Formula	Symmetry	Functional	V/N [A^3/atom]
triclinic Pd₂SiGe₅P₄	P1	HISS	18.0